ordered ZnGe0.5Si0.5N2 (space group P21), iron on the zinc site (Fe_Zn)
functional: the study of a defect in HSE06 (with r²SCAN's lattice and size correction)
defect's donor level by HSE06, below the conduction-band bottom: 2.46 eV
defect's deepest level by HSE06, from the nearer band edge: 1.73 eV

Co2Mn3O8 (space group Pmn21)
functional: r²SCAN (on a learned potential's structures, which DFT didn't relax again where its forces were small, with any size correction from that potential's own relaxations)
migration barrier for interstitial Cu along the easiest path: 0.478 eV

TmBiTe3 (space group R3m)
functional: HSE
remark: 4f levels left out
calculated least direct gap: 1.43 eV

Sr2CoO4 (space group I4/mmm)
functional: r²SCAN
shear modulus: 68 GPa
Young's modulus: 174 GPa

Al2SiS (space group I-42d)
functional: r²SCAN+rVV10
density: 2.20 g/cm³
energy above competing phases: 92 meV/atom
cohesive energy: 4.28 eV/atom

Li16Mn7ZrTe8O48 (space group R3)
functional: r²SCAN+U
largest atomic moment: 2.65 μB
magnetisation: 0.32 T
lead of parallel spins over the best other order: 2 meV per magnetic atom

ordered Hf0.5Zr0.5N (space group P4/mmm)
functional: r²SCAN
bulk modulus: 273 GPa

BaAl5 (space group P6/mmm), (10-10)-oriented surface
functional: GGA-PBEsol
work function: 2.85 eV

Lu2V2O7 (space group C2/m)
functional: r²SCAN
bulk modulus: 145 GPa

In3Sn (space group C2/m)
functional: r²SCAN+rVV10
density: 7.39 g/cm³
cohesive energy: 2.81 eV/atom
states at Fermi level: 0.45 per eV per atom

BaPt2Pb2 (space group P21/m)
functional: r²SCAN
shear modulus: 21 GPa
Young's modulus: 57 GPa

Ti3Cu4Al2 (space group P-3m1)
functional: r²SCAN
density: 5.99 g/cm³
energy above competing phases: 27 meV/atom
cohesive energy: 4.38 eV/atom
states at Fermi level: 0.32 per eV per atom

FeAl (space group P4/mmm), (101) surface
functional: r²SCAN
work function: 4.67 eV

Ca2VPt7P3 (space group I-4m2), (001)-oriented surface
functional: r²SCAN
surface energy: 1.30 J/m²

ordered Ga0.25Al1.75O3 (space group R-3), start: r²SCAN
functional: GW (G0W0 from r²SCAN)
calculated band gap: 8.89 eV

Ca2GaPN4 (space group Pmn21)
functional: r²SCAN
density: 3.74 g/cm³
energy above competing phases: 206 meV/atom
cohesive energy: 4.65 eV/atom

La4CoBr5 (space group C2/m)
functional: r²SCAN
net moment: 0.00 μB per atom

TaPtTe5 (space group Cmcm), (010)-oriented surface
functional: r²SCAN+D4
work function: 4.83 eV

FeSi-type PtAl, (210)-oriented surface
functional: r²SCAN
surface energy: 1.85 J/m²

Li3SbS4 (space group Pmn21)
functional: r²SCAN
bulk modulus: 31 GPa

Al8C5N (space group R-3m)
functional: r²SCAN
shear modulus: 89 GPa
Young's modulus: 226 GPa

K3In4Bi4 (space group Immm)
functional: r²SCAN+rVV10, for its lowest face
surface energy: 0.35 J/m²
work function: 2.71 eV

Ir3Zn5 (space group Cmmm), (110)-oriented surface
functional: r²SCAN
surface energy: 1.65 J/m²

PbNbSe2 (space group P63/mmc)
functional: r²SCAN+rVV10
shear modulus: 23 GPa
Young's modulus: 63 GPa

HfP2O7 (space group P21/c)
functional: r²SCAN
shear modulus: 38 GPa
Young's modulus: 83 GPa

Tb3MgIn2 (space group P-3m1)
functional: r²SCAN+rVV10
density: 7.73 g/cm³
energy above competing phases: 16 meV/atom
states at Fermi level: 0.59 per eV per atom

Ag2CuSbS4 (space group Pmn21)
functional: HSE
calculated band gap: 1.04 eV

Mn16AsO31 (space group Fmm2)
functional: r²SCAN+U
volume: 9.6 Å³ per atom

La10Sb3Te3 (space group P-62m)
functional: r²SCAN+rVV10
energy of formation: -1.28 eV per atom

Sc3TaN4 (space group P63/mmc), (10-11)-oriented surface
functional: r²SCAN+rVV10
surface energy: 2.72 J/m²

β-BeO
functional: r²SCAN+rVV10
energy of formation: -3.00 eV per atom
experiment: BeO (P63mc): formation enthalpy = -610.9 kJ/mol (298 K)

Ba5(BO3)3(CN) (space group C2221), (011)-oriented surface
functional: r²SCAN
surface energy: 0.72 J/m²